Compound	System	Theory	Remark	Result
rupture of the Si-O bond in Si(OH)₃-OC(O)CH₃, a deposited SiO₂ cluster model, by OH⁻ (aq)	with 3 extra explicit water molecules and 1 M etchant, via an associative route	LC-ωPBE-D3(BJ)/SMD//B3LYP-D4	this method missed its lab check	ΔG of the reactant complex vs. separated reactants (25 °C) -15.0 kJ mol⁻¹; ΔG(separated reactants → TS1) for Si-O formation with 2 H transfers at 25 °C 36.2 kJ mol⁻¹; Gibbs free energy change for forming the intermediate adduct from the separated reactants at 25 °C -24.1 kJ mol⁻¹; Gibbs free energy change ΔG on going from the separated reactants to the second TS (Si–O scission) at 25 °C -18.0 kJ mol⁻¹; relative Gibbs energy of the post-reaction complex (25 °C, separated reactants as zero) -63.1 kJ mol⁻¹
reaction of H₃O⁺(aq) with the TiO₂ model cluster Ti(OH)₃-OTi(OH)₃ that hydrolyzes the Ti–O bond	without additional explicit water molecules, etchant 1 mol L⁻¹, hydrolysis route	r²SCAN-D4/SMD//B3LYP-D4	this method missed its lab check; includes the metal's uptake of water; the metal may hold too few waters; with so few waters the separated reactants lie too high, so the etchant seems too reactive; forms with a further bridge, which can be much lower, were left out	ΔG of the reactant complex vs. separated reactants (25 °C) -50.0 kJ mol⁻¹; G_rel(TS) referenced to separated reactants, Ti-O bond cleavage plus H transfer, 25 °C 2.7 kJ mol⁻¹; relative Gibbs energy of the post-reaction complex (25 °C, separated reactants as zero) -7.9 kJ mol⁻¹
acidic Si-O hydrolysis of SiF₃-OHf(OH)₃ (Hf silicate cluster) with H₃O⁺(aq)	with 3 extra explicit water molecules and 1 M etchant, via an associative route	PBE0-D3(BJ)/SMD//B3LYP-D4	this method missed its lab check; includes the metal's uptake of water; the metal may hold too few waters; forms with a further bridge, which can be much lower, were left out	ΔG of the reactant complex vs. separated reactants (25 °C) -38.1 kJ mol⁻¹; Gibbs energy of activation for TS1 measured from the separated reactants (Si-O formation and H transfer, 25 °C) -19.6 kJ mol⁻¹; free energy of intermediate 1 (adduct) at 25 °C with respect to the separated reactants -28.2 kJ mol⁻¹; relative Gibbs energy of TS2 (2 H transfers, 25 °C, separated reactants = 0) 9.3 kJ mol⁻¹; Gibbs free energy of the second intermediate (adduct) relative to the separated reactants at 25 °C -15.6 kJ mol⁻¹; Gibbs free energy of TS3 (Si-O bond cleavage) relative to the separated reactants at 25 °C 1.9 kJ mol⁻¹
Si–N bond cleavage in the silicon nitride cluster model Si(NHSiH₃)₂(NH₂)-NHSiH₃ by HF with H₃PO₄ in aqueous solution	3 additional explicit water molecules, 1 M preassociated etchant, associative pathway	ωB97M-V/C-PCM//B3LYP-D4	this method missed its lab check	ΔG of the reactant complex vs. separated reactants (25 °C) 4.8 kJ mol⁻¹; Gibbs energy of activation for TS1 measured from the separated reactants (Si-F formation and H transfer, 25 °C) 42.6 kJ mol⁻¹; free energy of intermediate 1 (adduct) at 25 °C with respect to the separated reactants -37.3 kJ mol⁻¹; Gibbs free energy of the second transition state (H transfer) relative to the separated reactants at 25 °C -28.7 kJ mol⁻¹; Gibbs free energy of the second intermediate (adduct) relative to the separated reactants at 25 °C -33.7 kJ mol⁻¹; Gibbs free energy of TS3 (Si-N bond cleavage) relative to the separated reactants at 25 °C -15.5 kJ mol⁻¹
H₃PO₄-assisted hydrolysis of the Si-H bond of Si(OSiH₃)(SiH₃)₂-H in aqueous solution (cluster model of silicon's native oxide)	with 3 extra explicit water molecules and 1 M etchant, via an associative route	PBE0-D3(BJ)/SMD//B3LYP-D4	this method missed its lab check	ΔG of the reactant complex vs. separated reactants (25 °C) 20.0 kJ mol⁻¹; free energy of the Si–O bond-forming transition state TS1 relative to the isolated reactants at 25 °C 86.6 kJ mol⁻¹; free energy of intermediate 1 (adduct) at 25 °C with respect to the separated reactants 76.5 kJ mol⁻¹; Gibbs free energy of the second intermediate (adduct) relative to the separated reactants at 25 °C 85.6 kJ mol⁻¹; Gibbs energy of the third transition state relative to the separated reactants (Si-H breaks and 2 H transfers, 25 °C) 92.4 kJ/mol; relative Gibbs energy of the post-reaction complex (25 °C, separated reactants as zero) -38.5 kJ mol⁻¹
the aqueous oxidation of the Al-P bond of Al(OH)2(H2O)-PH2 (a cluster model of AlP) by H2O2	3 further explicit waters, etchant at 1 mol/L, multistep oxidation	DLPNO-CCSD(T)/CBS//B3LYP-D4 plus ωB97M-V/SMD solvation	this method missed its lab check; includes the metal's uptake of water; the metal may hold too few waters	ΔG of the reactant complex vs. separated reactants (25 °C) -0.8 kJ mol⁻¹; Gibbs free energy of the first transition state (H transfer) relative to the separated reactants at 25 °C 49.3 kJ mol⁻¹; Gibbs free energy of Int-1 referenced to reactants at infinite separation, bond whole, no new group besides water on the metal, T = 25 °C -15.6 kJ mol⁻¹; ΔG(separated reactants → transition state 2) for forming the Al–O bond at 25 °C -11.3 kJ mol⁻¹; Gibbs free energy of the second intermediate (bond intact, new non-water ligand on the metal) relative to the separated reactants at 25 °C -27.0 kJ mol⁻¹; ΔG(TS3, 2 H transfers) vs. separated reactants at 25 °C 3.0 kJ mol⁻¹
the aqueous cleavage of the Si-Ge bond of SiH3-GeH3 (a cluster model of SiGe) by NH2O⁻	3 further explicit waters, etchant at 1 mol/L, associative path	r²SCAN-D4/SMD//B3LYP-D4	this method missed its lab check	ΔG of the reactant complex vs. separated reactants (25 °C) 28.2 kJ mol⁻¹; free energy of the Si–O bond-forming transition state TS1 relative to the isolated reactants at 25 °C 32.2 kJ mol⁻¹; free energy of intermediate 1 (adduct) at 25 °C with respect to the separated reactants 3.8 kJ mol⁻¹; Gibbs free energy of the second intermediate (bond cleaved, new group on the central atom) relative to the separated reactants at 25 °C 16.4 kJ mol⁻¹; Gibbs free energy change at 25 °C from the isolated reactants to the third transition state (transfer of hydrogen) 42.1 kJ mol⁻¹; relative Gibbs energy of the post-reaction complex (25 °C, separated reactants as zero) -53.6 kJ mol⁻¹
aqueous cleavage of the Si-O bond of SiF-O at a corner of the prism Si6O9, on the edge between its two triangles, whose other corners bear H (a cluster model of SiO2) by OH⁻	with 3 extra explicit water molecules and 1 M etchant, via an associative route	ωB97M-V/SMD//B3LYP-D4	this method missed its lab check	ΔG of the reactant complex vs. separated reactants (25 °C) 38.7 kJ mol⁻¹; Gibbs energy of activation for TS1 measured from the separated reactants (Si-O formation and H transfer, 25 °C) 46.8 kJ mol⁻¹; Gibbs free energy change for forming the intermediate adduct from the separated reactants at 25 °C -49.1 kJ mol⁻¹; Gibbs free energy change ΔG on going from the separated reactants to the second TS (Si–O scission) at 25 °C -2.8 kJ mol⁻¹; relative Gibbs energy of the post-reaction complex (25 °C, separated reactants as zero) -44.7 kJ mol⁻¹
the aqueous cleavage of the Si-Si bond of Si(SiH3)F2-SiH3 (a cluster model of silicon) by HF2⁻	6 further explicit waters, etchant at 1 mol/L, associative path	ωB97M-V/C-PCM//B3LYP-D4	this method missed its lab check	ΔG of the reactant complex vs. separated reactants (25 °C) 21.7 kJ mol⁻¹; free energy of the Si–F bond-forming transition state TS1 relative to the isolated reactants at 25 °C 43.9 kJ mol⁻¹; free energy of intermediate 1 (adduct) at 25 °C with respect to the separated reactants 1.6 kJ mol⁻¹; ΔG‡ of TS2 (Si–F bond making with H transfer, 25 °C) measured from the separated reactants 39.3 kJ mol⁻¹; Gibbs free energy of the second intermediate (adduct) relative to the separated reactants at 25 °C 16.3 kJ mol⁻¹; free energy of the third intermediate, with the bond cleaved and a new group attached to the centre, with respect to the isolated reactants at 25 °C 33.3 kJ mol⁻¹
aqueous cleavage of the Ge-H bond of GeH2(GeH3)-H (a cluster model of germanium) by acid hydrolysis with H3O⁺	extra explicit H2O: 3, etchant: 1 mol/L, pathway: direct, no adduct	ωB97M-V/C-PCM//B3LYP-D4	this method missed its lab check	ΔG of the reactant complex vs. separated reactants (25 °C) 52.9 kJ mol⁻¹; free energy barrier measured from the isolated reactants at 25 °C for forming Ge–O and breaking Ge–H with 2 H transfers 151.0 kJ mol⁻¹; relative Gibbs energy of the post-reaction complex (25 °C, separated reactants as zero) 40.1 kJ mol⁻¹
wet-etch step in which H₃PO₄ and H₃O⁺ in water jointly break the Si-O bond of the SiO₂ cluster model Si(OH)₃-OSiH₃	3 additional explicit water molecules, 1 M preassociated etchant, associative pathway	PBE0-D3(BJ)/SMD//B3LYP-D4	this method missed its lab check	ΔG of the reactant complex vs. separated reactants (25 °C) 13.2 kJ mol⁻¹; ΔG(separated reactants → TS1) for Si-O formation with 2 H transfers at 25 °C 69.6 kJ mol⁻¹; free energy of intermediate 1 (adduct) at 25 °C with respect to the separated reactants 55.0 kJ mol⁻¹; Gibbs free energy of the second transition state (H transfer) relative to the separated reactants at 25 °C 75.3 kJ mol⁻¹; Gibbs free energy of the second intermediate (adduct) relative to the separated reactants at 25 °C 67.9 kJ mol⁻¹; free energy of the third transition state (Si-O bond breaking with hydrogen transfer) with respect to the isolated reactants at 25 °C 72.0 kJ mol⁻¹
the aqueous cleavage of the Hf-O bond of Hf(OH)3-OHf(OH)3 (a cluster model of HfO2) by HF2⁻	6 further explicit waters, etchant at 1 mol/L, a path on which the metal first binds the new group	r²SCAN-D4/SMD//B3LYP-D4	this method missed its lab check; includes the metal's uptake of water; the metal may hold too few waters; forms with a further bridge, which can be much lower, were left out	ΔG of the reactant complex vs. separated reactants (25 °C) -124.9 kJ mol⁻¹; free energy of the Hf–F bond-forming transition state TS1 relative to the isolated reactants at 25 °C -93.7 kJ mol⁻¹; relative free energy ΔG of IM1 at 25 °C (bond still intact, new ligand other than water at the metal centre, separated reactants taken as zero) -144.5 kJ mol⁻¹; ΔG(separated reactants → transition state 2) for forming the Hf–F bond at 25 °C -121.1 kJ mol⁻¹; Gibbs free energy of the second intermediate (bond intact, new non-water ligand on the metal) relative to the separated reactants at 25 °C -179.0 kJ mol⁻¹; Gibbs free energy of TS3 (Hf-O bond cleavage) relative to the separated reactants at 25 °C -126.8 kJ mol⁻¹
aqueous-phase H₂F₃⁻ attack cleaving the Si–O linkage of a Si(OH)₃-OAs(OH)₂ cluster representing arsenic-doped oxide	with 3 extra explicit water molecules and 1 M etchant, via an associative route	LC-ωPBE-D3(BJ)/SMD//B3LYP-D4	this method missed its lab check	ΔG of the reactant complex vs. separated reactants (25 °C) 5.3 kJ mol⁻¹; Gibbs energy of activation for TS1 measured from the separated reactants (Si-F formation and H transfer, 25 °C) 55.8 kJ mol⁻¹; free energy of intermediate 1 (adduct) at 25 °C with respect to the separated reactants 35.7 kJ mol⁻¹; Gibbs free energy of the second transition state (H transfer) relative to the separated reactants at 25 °C 41.2 kJ mol⁻¹; Gibbs free energy of the second intermediate (adduct) relative to the separated reactants at 25 °C 27.6 kJ mol⁻¹; relative Gibbs energy of the post-reaction complex (25 °C, separated reactants as zero) 4.4 kJ mol⁻¹
the aqueous cleavage of the Si-N bond of Si(NH2)3-NH2 (a cluster model of silicon nitride) by acid hydrolysis with H3O⁺	4 further explicit waters, etchant at 1 mol/L, associative path	ωB97M-V/SMD//B3LYP-D4	this method missed its lab check	ΔG of the reactant complex vs. separated reactants (25 °C) -29.0 kJ mol⁻¹; free energy of the Si–O bond-forming transition state TS1 relative to the isolated reactants at 25 °C -9.6 kJ mol⁻¹; Gibbs free energy of the second intermediate (adduct) relative to the separated reactants at 25 °C -13.6 kJ mol⁻¹; Gibbs energy ΔG at 25 °C of the third intermediate (an adduct) referenced to infinitely separated reactants -94.1 kJ mol⁻¹; Gibbs free energy of the fourth intermediate (adduct) relative to the separated reactants at 25 °C -94.8 kJ mol⁻¹; ΔG(isolated reactants → Si–N cleavage TS4) at 25 °C -56.9 kJ mol⁻¹
aqueous cleavage of the Si-Si bond of SiH2-SiH2 in the ring SiH2(SiH2)5 (a cluster model of amorphous silicon) by HF	with 3 extra explicit water molecules and 1 M etchant, via an associative route	ωB97M-V/SMD//B3LYP-D4	this method missed its lab check	ΔG of the reactant complex vs. separated reactants (25 °C) 27.3 kJ mol⁻¹; Gibbs free energy change for forming the intermediate adduct from the separated reactants at 25 °C 81.4 kJ mol⁻¹; free energy of the second transition state (Si–Si bond breaking with hydrogen transfer) with respect to the isolated reactants at 25 °C 99.9 kJ mol⁻¹; relative Gibbs energy of the post-reaction complex (25 °C, separated reactants as zero) -46.6 kJ mol⁻¹
the aqueous cleavage of the Ge-Si bond of GeH3-SiH3 (a cluster model of SiGe) by HF with H3O⁺	3 further explicit waters, etchant at 1 mol/L, its parts already together, direct path with no adduct	DLPNO-CCSD(T)/CBS//B3LYP-D4 plus ωB97M-V/SMD solvation	this method missed its lab check	ΔG of the reactant complex vs. separated reactants (25 °C) 34.3 kJ mol⁻¹; ΔG(TS) vs. isolated reactants at 25 °C (Ge–F formation, Ge–Si scission, 3 H transfers) 206.1 kJ mol⁻¹; relative Gibbs energy of the post-reaction complex (25 °C, separated reactants as zero) 5.1 kJ mol⁻¹
HF-mediated oxidation of the Ge-H linkage of cluster GeH₂(SiH₃)-H (SiGe model) by H₂O₂ in H2O	one-step oxidation mechanism, with 3 additional explicit waters, etchant as a preformed complex at 1 M	ωB97M-V/C-PCM//B3LYP-D4	this method missed its lab check	ΔG of the reactant complex vs. separated reactants (25 °C) 36.2 kJ mol⁻¹; relative Gibbs energy of the post-reaction complex (25 °C, separated reactants as zero) -348.5 kJ mol⁻¹
Si-H bond cleavage in SiH(SiH₃)₂-H (Si cluster model) by aqueous HF	with 2 extra explicit water molecules and 1 M etchant, via an associative route	DLPNO-CCSD(T)/CBS//B3LYP-D4 plus ωB97M-V/SMD solvation	this method missed its lab check	ΔG of the reactant complex vs. separated reactants (25 °C) 30.9 kJ mol⁻¹; ΔG(separated reactants → TS1) for Si-F formation with 2 H transfers at 25 °C 134.4 kJ mol⁻¹; Gibbs free energy change for forming the intermediate adduct from the separated reactants at 25 °C 128.4 kJ mol⁻¹; relative Gibbs energy of the post-reaction complex (25 °C, separated reactants as zero) -28.2 kJ mol⁻¹
H₃PO₄-induced Si–O bond scission in Si(CH₃)(OH)₂–OSiH₃ (low-k OSG cluster model) in water	no additional explicit H2O molecules, 1 mol/L etchant, direct route without an adduct	LC-ωPBE-D3(BJ)/SMD//B3LYP-D4	this method missed its lab check	ΔG of the reactant complex vs. separated reactants (25 °C) 7.4 kJ mol⁻¹; transition-state Gibbs energy measured from the separated reactants, for formation of one Si-O bond, breaking of another and transfer of H, 25 °C 96.5 kJ mol⁻¹; relative Gibbs energy of the post-reaction complex (25 °C, separated reactants as zero) 16.3 kJ mol⁻¹
the aqueous cleavage of the Si-H bond of SiH(NH2)2-H (a cluster model of hydrogen-rich nitride or polysilazane) by HF	3 further explicit waters, etchant at 1 mol/L, associative path	ωB97M-V/SMD//B3LYP-D4	this method missed its lab check	ΔG of the reactant complex vs. separated reactants (25 °C) 8.9 kJ mol⁻¹; free energy of the Si–F bond-forming transition state TS1 relative to the isolated reactants at 25 °C 18.9 kJ mol⁻¹; free energy of intermediate 1 (adduct) at 25 °C with respect to the separated reactants -48.0 kJ mol⁻¹; relative Gibbs energy of TS2 at 25 °C (forming Si–O bond, 2 H transfers, separated reactants = 0) 21.3 kJ mol⁻¹; Gibbs free energy of the second intermediate (adduct) relative to the separated reactants at 25 °C -69.7 kJ mol⁻¹; ΔG_TS3 relative to the separated reactants, Si-H cleavage coupled to H transfer, 25 °C 13.4 kJ mol⁻¹
aqueous oxidation of the Si-Si bond of Si(OH)3-Si(OH)3 (a cluster model of silicon) by peracetic acid	microsolvated by 3 additional H2O, c(etchant) = 1 mol/L, oxidation in multiple steps	r²SCAN-D4/SMD//B3LYP-D4	this method missed its lab check	ΔG of the reactant complex vs. separated reactants (25 °C) 3.0 kJ mol⁻¹; free energy of the Si–O bond-forming transition state TS1 relative to the isolated reactants at 25 °C 72.1 kJ mol⁻¹; Gibbs free energy change for forming the intermediate adduct from the separated reactants at 25 °C 46.7 kJ mol⁻¹; G(TS2) − G(separated reactants) for Si–O bond making, Si–Si and O–O bond breaking and H transfer at 25 °C 38.3 kJ mol⁻¹; relative Gibbs energy of the post-reaction complex (25 °C, separated reactants as zero) -585.4 kJ mol⁻¹
breaking of the Sn-O bond by aqueous F⁻ in tin silicate modeled as the cluster SnF₃-OSi(OH)₃	3 additional explicit H₂O, etchant at 1 mol L⁻¹, path starting with binding of the new group at the metal center	ωB97M-V/SMD//B3LYP-D4	this method missed its lab check; includes the metal's uptake of water; the metal may hold too few waters; forms with a further bridge, which can be much lower, were left out	ΔG of the reactant complex vs. separated reactants (25 °C) -147.2 kJ mol⁻¹; ΔG(separated reactants → TS1) for Sn-F formation with 2 H transfers at 25 °C -90.3 kJ mol⁻¹; relative free energy ΔG of IM1 at 25 °C (bond still intact, new ligand other than water at the metal centre, separated reactants taken as zero) -168.0 kJ mol⁻¹; Gibbs free energy of the second transition state (H transfer) relative to the separated reactants at 25 °C -133.4 kJ mol⁻¹; Gibbs free energy of the second intermediate (bond intact, new non-water ligand on the metal) relative to the separated reactants at 25 °C -142.6 kJ mol⁻¹; relative Gibbs energy of the post-reaction complex (25 °C, separated reactants as zero) -151.5 kJ mol⁻¹
reaction of H₃O⁺(aq) with the SiO₂ model cluster Si(OSiH₃)F₂-OSiH₃ that hydrolyzes the Si–O bond	no extra explicit waters, [etchant] = 1 mol/L, by an associative mechanism	LC-ωPBE-D3(BJ)/SMD//B3LYP-D4	this method missed its lab check; a structure keeps a stray imaginary mode; with so few waters the separated reactants lie too high, so the etchant seems too reactive	ΔG of the reactant complex vs. separated reactants (25 °C) 30.9 kJ mol⁻¹
reaction of H₃O⁺(aq) with the Ta₂O₅ model cluster TaO(OH)₂-OTaO(OH)₂ that hydrolyzes the Ta–O bond	hydrolysis reaction, 3 additional explicit waters, etchant concentration 1 mol/L	LC-ωPBE-D3(BJ)/SMD//B3LYP-D4	this method missed its lab check; includes the metal's uptake of water; the metal may hold too few waters; forms with a further bridge, which can be much lower, were left out	ΔG of the reactant complex vs. separated reactants (25 °C) -100.7 kJ mol⁻¹; ΔG(separated reactants → TS) at 25 °C for Ta–O rupture -31.7 kJ mol⁻¹; relative Gibbs energy of the post-reaction complex (25 °C, separated reactants as zero) -43.0 kJ mol⁻¹